CaWO₄ (001) on an YCuO₂ (101̄0) substrate by r2SCAN+rVV10 -> work per unit area to separate the interface into two free surfaces 0.88 J/m², minimum atom–atom distance between film and substrate 2.28 Å, interfacial dipole energy 0.28 eV
Al0.0625Ga0.9375As0.25Sb0.75/AlAs0.8125Sb0.1875 on InP(001) by HSE06+SOC -> conduction band discontinuity ΔEc (positive if higher in the second layer) -0.083 eV, valence band discontinuity ΔEv (positive if higher in the first layer) 0.876 eV, calculated band gap Eg of the first layer 0.699 eV, calculated band gap Eg of the second layer 1.491 eV
NiTi in contact with a-HfO₂ by r2SCAN with HSE06 band edges (remark: a learned potential made the glass; doubtful) -> p-type Schottky barrier height 4.251 eV
a-P₂Si₂O₉/GaN gate stack by r2SCAN with hybrid band edges (remark: a learned potential made the glass) -> valence-edge offset (barrier for holes from the semiconductor into the insulator) 1.776 eV
ZnCdS (56.25% Zn)/ZnSTe (18.75% Te), pseudomorphic on ZnS₀.₈₁₂₅Te₀.₁₈₇₅(001) by HSE06+SOC -> conduction band discontinuity ΔEc (positive if higher in the second layer) 0.505 eV, valence band discontinuity ΔEv (positive if higher in the first layer) -0.697 eV, calculated band gap Eg of the first layer 2.654 eV, calculated band gap Eg of the second layer 2.461 eV
crystalline TaZrN₂ in contact with a-Al₂O₃, interfacial oxygen 2 nm⁻² by r2SCAN with HSE06 band edges (remark: a learned potential made the glass; doubtful) -> p-type Schottky barrier height 3.423 eV
BaF₂ (111) on a Mg₂Si (111) substrate by r2SCAN+rVV10 -> work per unit area to separate the interface into two free surfaces 1.18 J/m², minimum atom–atom distance between film and substrate 1.97 Å, interfacial dipole energy -1.77 eV
Sr₂Si (010) on a KPrTe₂ (0001) substrate by r2SCAN+rVV10 -> work per unit area to separate the interface into two free surfaces 0.41 J/m², minimum atom–atom distance between film and substrate 3.23 Å, interfacial dipole energy 2.16 eV
Ge/InAlAs (6.25% In), pseudomorphic on Ge(110) by HSE06+SOC (remark: this method failed a lab check: barrier for electrons) -> conduction band discontinuity ΔEc (positive if higher in the second layer) 0.022 eV
single-layer SnS₂ supported on Td-WTe₂ by r2SCAN+rVV10 -> Wad (unrelaxed) 0.233 J/m², monolayer–substrate separation 3.434 Å, work function Φ of the contact 4.678 eV, E_vac(with sheet) − E_vac(without sheet) 0.523 eV
CoAl (110)/NaCl (001) by r2SCAN+rVV10 (remark: this method failed a lab check: a work of adhesion's change between two substrates) -> reversible work per unit area to separate the interface into two free surfaces 0.33 J/m², Wad (capped at 2γ_metal) 0.33 J/m², angle of contact 151 deg
β-Ga₂O₃ (100) with a LaIr₂ overlayer by r2SCAN with HSE06 band edges (remark: this method failed its lab check) -> n-type Schottky barrier height 0.04 eV, p-type Schottky barrier height 4.15 eV
monoclinic ZrO₂ (110) on an Au (100) substrate by r2SCAN+rVV10 (remark: this method missed its lab check) -> zero-frequency relative permittivity of the film in the normal direction 20.9
Mo₀.₅W₀.₅Se₂/HfS₂ heterobilayer by r2SCAN+rVV10 with HSE06 band edges -> conduction band discontinuity ΔEc (positive if higher in the top layer) 1.168 eV
CuAl (101̄) on an AlF₃ (0001) substrate by r2SCAN+rVV10 (remark: this method failed a lab check: work of separation) -> work per unit area to separate the interface into two free surfaces 0.95 J/m²
KPrTe₂ (101̄4) grown on MgGeAs₂ (110) by r2SCAN+rVV10 with HSE06 band edges (remark: 4f levels left out) -> valence band discontinuity ΔEv (positive if higher in the film) -0.02 eV, conduction band discontinuity ΔEc (positive if higher in the film) 0.07 eV
Ti₄O₅ (101)/K₂Se₃ (110) contact by r2SCAN+rVV10 with HSE06 band edges (remark: this method failed a lab check: a barrier's change between two metals on one substrate) -> n-type Schottky barrier height 0.98 eV, p-type Schottky barrier height 0.50 eV
Pd₇Se₂ (100) on a Zn (0001) substrate by r2SCAN+rVV10 -> work per unit area to separate the interface into two free surfaces 2.43 J/m², minimum atom–atom distance between film and substrate 2.47 Å, interfacial contact potential 0.74 eV
nitrogen replacing silicon at the interface between CoSi₂(001) and Si(001), with half a layer of cobalt, sheet concentration of 1.69×10¹⁴ atoms/cm² by HSE06 (remark: another sort of site lies lower; a lone dopant may differ; an idealized interface; the same calculation in r2SCAN failed its lab check) -> n-type SBH 0.61 eV, Schottky barrier height for holes 0.55 eV
rhombohedral LaAlO₃ (101̄4) (distorted by relaxation) on an Al (110) substrate by r2SCAN+rVV10 (remark: this method missed its lab check) -> out-of-plane high-frequency dielectric constant of the film 4.40
substitutional Al on the Ge site at the GaAs/Ge(110) interface, sheet concentration of 1.46×10¹⁴ atoms/cm² by HSE06 -> energy change on moving the impurity from the main interface site to a substitutional site in the germanium interior 0.21 eV, energy of the substitutional solute in the first atomic layer on the Ge side, relative to the primary interface site 0.00 eV
NiSi₂(110)/Si(110) interface with interstitial Cl, sheet concentration of 1.59×10¹⁴ atoms/cm² by r2SCAN (remark: another sort of site lies lower; an idealized interface; this method failed its lab check) -> energy change on moving from the main interface site to an interstitial site in the bulk of silicon 0.76 eV, energy of the substitutional solute in the first atomic layer on the Si side, relative to the primary interface site -1.04 eV, energy of the interstitial configuration at the interface, measured from the primary interface site 0.00 eV, site energy when replacing silicon in the interior of NiSi₂, with the main interface site taken as zero 1.07 eV, ΔE (main interface site → interstitial site in bulk NiSi₂) 3.52 eV
PrMg (110)/NaI (110) contact by r2SCAN+rVV10 with HSE06 band edges (remark: this method failed a lab check: a barrier's change between two metals on one substrate; 4f levels left out) -> n-type Schottky barrier height 0.99 eV, p-type Schottky barrier height 3.48 eV
Pb (111)/Ni₂Si (100) by r2SCAN+rVV10 -> reversible work per unit area to separate the interface into two free surfaces 1.78 J/m², Wad (capped at 2γ_metal) 0.93 J/m², angle of contact 0 deg, equilibrium interfacial distance d0 1.84 Å
AlP (110) on a Sr₃BiN (110) substrate by r2SCAN+rVV10 -> work per unit area to separate the interface into two free surfaces 0.70 J/m², minimum atom–atom distance between film and substrate 3.20 Å, interfacial dipole energy 2.36 eV
Hf₂Si (101)/SrCuAs (101̄0) contact by r2SCAN+rVV10 with HSE06 band edges (remark: this method failed a lab check: a barrier's change between two metals on one substrate) -> n-type Schottky barrier height 0.58 eV, p-type Schottky barrier height -0.06 eV
amorphous SiO2/largely crystalline HfO2 with an oxide layer of 50% Al and 50% Dy by r2SCAN (remark: a learned potential made the glass) -> ΔVt -0.203 V, additional thickness 2.230 Å, energy relative to the crystalline oxide, normalised per cation 0.156 eV
single-layer WSSe (Se side down) supported on PtTe₂ by r2SCAN+rVV10 with HSE06 band edges (remark: this method failed a lab check: a barrier's change between two contacts, against spectra) -> n-type Schottky barrier height 1.047 eV, p-type Schottky barrier height 0.883 eV
Y(0001) on Ta2O5(111) (B-type pentoxide structure) by r2SCAN+rVV10 (remark: this method failed its lab check) -> reversible work per unit area to separate the interface into two free surfaces 2.77 J/m², Wad (capped at 2γ_metal) 2.42 J/m², angle of contact 0 deg
Ir(111) on BaO(110) (rock salt structure) by r2SCAN+rVV10 (remark: this method failed a lab check: a work of adhesion's change between two substrates) -> reversible work per unit area to separate the interface into two free surfaces 1.27 J/m², Wad (capped at 2γ_metal) 1.27 J/m², angle of contact 124 deg
YNi₂ (100) on a K₂Se₃ (010) substrate by r2SCAN+rVV10 -> minimum atom–atom distance between film and substrate 2.28 Å, interfacial dipole energy -1.22 eV
rhombohedral GeTe (112̄0) on a BeSe (110) substrate by r2SCAN+rVV10 -> work per unit area to separate the interface into two free surfaces 0.21 J/m², minimum atom–atom distance between film and substrate 3.52 Å, interfacial dipole energy 0.03 eV